Sn3Bi (Immm)
functional: r2SCAN+rVV10
formation energy from the elements: 0.1 eV atom⁻¹

Ni3Rh2B2 (C2/m)
functional: DFT-r2SCAN
formation energy from the elements: -0.2 eV atom⁻¹

Na2ZnMnO4 (P2/m)
functional: r2SCAN+U
magnetization M: 0.0 μB per atom

C16H4AgCl4N8 (I41/a)
functional: DFT-HSE06
computed band gap E_g: 0.0 eV

MoRhIr4 (Cmmm)
functional: DFT-r2SCAN
plasma frequency ω_p: 5.91 eV
RMS Fermi velocity: 5.36 ×10⁵ m/s
product of resistivity and mean free path: 8.29 ×10⁻¹⁶ Ω m²
minimum plasma frequency: 4.59 eV
maximum plasma frequency: 7.07 eV
ρ × λ (best axis): 6.06 ×10⁻¹⁶ Ω m²

MoBrCl3 (P-1)
functional: r2SCAN+U+rVV10
atomic volume: 26 Å^3/atom

BaPd2In2 (I4/mmm)
functional: DFT-r2SCAN
average net Bader charge per Ba atom: 1.32 e
average net Bader charge per Pd atom: -0.80 e
average net Bader charge per In atom: 0.14 e

Zr3Cu2Zn (P4/mmm)
functional: DFT-r2SCAN
fractional change in magnetic moment per fractional change in volume: 3.34
bulk modulus: 118 GPa